crystal; symmetry; case; method; remark; result
one Rh atom on free-standing monolayer 1H-MoS2 with two S vacancies, one in each face and as close as they can be, at 4% biaxial tension; -; where it lands; r2SCAN+rVV10; -; "Rh Bader charge -0.38 e; atomic moment of rhodium by Hirshfeld analysis 0.58 μB; net spin moment 1 μB; d_min(Rh–Mo) 2.51 angstrom"
monoclinic HfO2; P21/c; Ni on Hf's site, charge -1, spin 1/2, about C1 symmetry, nucleus: Hf with 7 O at 2.04 to 2.25 Å, 3.78 Å from the atom with the most spin; HSE06 hybrid DFT; "hardly checked against measurements for such a metal; the ground state is unsure; the isotropic part lacks core polarization"; "¹⁷⁷Hf HFC principal value Aii (lowest in magnitude) -3.75 MHz; ¹⁷⁷Hf principal hyperfine coupling constant (middle by magnitude) -3.80 MHz; ¹⁷⁷Hf HFC principal value Aii (greatest in magnitude) -6.91 MHz"
(101) face of alpha-cristobalite SiO2 carrying 4.9 hydroxyls per square nanometre as single silanols; -; "W atom (in F4H2NW; bonded to 4 F and N, and to O of the surface) of the adsorbed product of the step O-WF5* + NH3 → O-WF4(NH2)* + HF (earlier: WF6 binds at O-H and loses F as HF), at a coverage of 0.61/nm²"; r2SCAN ΔSCF on r2SCAN+rVV10 geometries; "its lab check passed, but had no case like this; its calibration, in a metal, may not carry over; the product may have lower forms; less sure, as electrons probably drifted into a level that the hole pulls down; functionals disagree widely; less sure for a transition metal in a compound"; W 4f7/2 core ionization energy (relative to the vacuum level of the surface with no adsorbate, calibrated using one experimental peak) 42.91 eV
(100) slab in vacuum with 8 cation layers cleaved from bulk rock-salt MgO (space group Fm-3m); -; no adsorbates; r2SCAN on r2SCAN+rVV10 geometries; not checked against measurements; "γ_surf (mean of both faces) 1.1 J m⁻²; energy relative to the bulk rock salt (Fm-3m) phase 150.0 meV per cation; vacuum-level difference ΔE_vac between the two sides (absolute value) 0.00 eV"
perovskite BaTiO3 with 1 Ca for Ba in 8 formula units; -; stress-free; DFT-LDA; not checked against measurements; energy measured from the phase-separated perovskites 0.875 BaTiO3 + 0.125 CaTiO3 66.5 meV per formula unit
amorphous mixed oxide of indium, gallium and zinc in the atomic proportions 10:1:1; -; In atom (bonded to 6 O at 2.09 to 2.57 Å), melt-quench model no. 1, without defects; LAK on r2SCAN geometries; "such values missed their lab check, which had only other elements; a learned potential made the glass"; C_Q (e²qQ/h) of ¹¹⁵In 205 MHz
interstitial oxygen in amorphous InGaZnO4; -; at a site where it rests at charge 0 as a peroxide ion, with O bonded to Ga at 1.95 Å, In at 2.29 Å, and O bonded to Ga at 1.90 Å, Zn at 1.97 Å, Fermi level at the conduction band minimum, against ½O2; r2SCAN meta-GGA; "a learned potential made the glass; not checked against measurements, and a related check on crystals missed; one site in one model"; "E_f (q = 0) 0.73 eV; E_f (q = -2) -0.54 eV"
V_O filled by two H in amorphous In-Ga-Zn-O, In:Ga:Zn = 3:1:2; -; per-site values, averaged; HSE06 (relaxed in HSE06) + transition-state theory with r2SCAN prefactors; "a learned potential made the glass; not checked against measurements; in r2SCAN it would probably ionise first at some sites; a larger cell would probably lower r2SCAN's barrier at some sites"; "decimal logarithm of the per-second rate of the lowest-barrier step from two metal-bonded H to one metal-bonded H plus a hydroxyl group at 100 °C, charge 0 -1.6; decimal logarithm of the per-second rate of the lowest-barrier step from two metal-bonded H to one metal-bonded H plus a hydroxyl group at 250 °C, charge 0 2.5; decimal logarithm of the per-second rate of the lowest-barrier step from two metal-bonded H to one metal-bonded H plus a hydroxyl group at 400 °C, charge 0 4.9"
reaction 2 Co(acac)2(g) + 1/2 Si2Cl6(g) + 31/2 H2(g) → Co2Si(s) + 10 C2H4(g) + 3 HCl(g) + 8 H2O(g); -; acac: acetylacetonate; r2SCAN+rVV10//rev-vdW-DF2; this method missed its lab check, putting depositions too far uphill; "reaction energy (electronic) 2.64 eV; reaction free energy ΔG(T = 200 °C, pi = 1 bar for each gas) 0.13 eV; reaction free energy ΔG(T = 300 °C, pi = 1 bar for each gas) -0.74 eV; reaction free energy ΔG(T = 400 °C, pi = 1 bar for each gas) -1.55 eV"
ReGe2; C2/m; r2SCAN structure, axes b < c < a; r2SCAN meta-GGA; -; resistivity × mean free path (constant MFP, based on direction-averaged conductivity) 37.2 ×10⁻¹⁶ Ω m²
amorphous Ga2O3; -; "Ga atom (neighbours O at 1.89, 1.91, 1.92, 1.97 and 2.07 Å; nearest metal Ga at 2.86 Å; 4.48 Å from the defect) at an O vacancy (charge +1; the missing O was bonded to 3 Ga; nearest metals Ga at 1.8 Å, Ga at 2.1 Å, Ga at 3.0 Å, Ga at 3.2 Å and Ga at 3.3 Å)"; LAK on r2SCAN geometries; "a learned potential made the glass; this form is never the stable one in HSE06"; "s-orbital spin population in the atom's PAW sphere 0.001 electrons; atomic p spin population (PAW sphere) 0.001 electrons; nd↑ − nd↓ in the atom's PAW sphere 0.000 electrons"
bare Cu(111) slab; -; "reaction C4H9S* → C4H9* + S* at a full inhibitor layer of butanethiol (bound by BuSH → C4H9S* + ½ H2; 6.1 per nm²), cell footprint 1.48 nm²"; rev-vdW-DF2//r2SCAN+rVV10; "r2SCAN+rVV10 missed its lab check on layers' densities and losses; the products may lie far above their lowest places"; ΔE_rxn to the adsorbed products 1.29 eV
ZrSi2; Cmcm; (130) surface, outer planes as cut: Si/Zr/Si/Si at depths of 0.0/0.1/0.3/1.7 Å, axes: 3.7 × 14.8 × 3.7 Å; r2SCAN+rVV10//rev-vdW-DF2; not checked against measurements; γ_surf 2.7 J m⁻²
3C-carborundum; -; Ga-on-C substitution (Ga_C), defect charge -1, carrier-phonon scattering not included; HSE06 (partly with r2SCAN force constants) + T-matrix and Boltzmann transport; "the same calculation in r2SCAN missed its lab check on dopants that give free carriers; the defect's scattering is probably a little low; may not be converged in the phonon mesh"; "critical defect concentration for a 10% drop in κL at 300 K 1.9e+18 cm⁻³; critical defect concentration for a 50% drop in κL at 300 K 4.8e+19 cm⁻³"
yttrium on the nitrogen site in freestanding monolayer h-BN; -; -; HSE06 hybrid DFT; "the electrons may not be bound; the same atoms are lower as another defect; such values missed their lab check"; "(0/-) charge transition level above the VBM 4.59 eV; vacuum-referenced (0/-1) charge transition level -1.98 eV"
bare Co(0001); -; "surface Co atom (bonded to 9 Co, and to Mo of the adsorbate; 0.1 Å below the adsorbate-free surface's top heavy atom) beside reacted MoOCl4 (split into Cl2MoO (on Co) and 2 × Cl (on Co)), coverage 1.19 per nm²"; r2SCAN ΔSCF on r2SCAN+rVV10 geometries; "its lab check passed, but had no case like this; its calibration, in a metal, may not carry over; other products may be lower; about the mean of a spin-split line"; Co 2p3/2 binding energy (referenced to the Fermi level, calibrated to one measured line) 778.74 eV